V2TiMoO8 [Cmm2], (100) surface, 9.7 Å film by r²SCAN → DOS within ~0.2 eV of EF 0.222 states/eV per atom, largest on-site spin moment 1.501 μB
(11-20)-oriented Mg4Au3Cu surface [No. 166], thickness t = 4.6 Å by r²SCAN (remark: doubtful) → DOS within ~0.2 eV of EF 0.403 states/eV per atom
(010)-oriented Hf2RuSi2 surface [No. 12], thickness t = 6.0 Å by r²SCAN → DOS within ~0.2 eV of EF 0.849 states/eV per atom
(110)-oriented Fe5CoNi4 surface [No. 123], thickness t = 3.5 Å by PBEsol → DOS within ~0.2 eV of EF 1.100 states/eV per atom, DOS spin polarization near EF -68.67 %, largest on-site spin moment 2.895 μB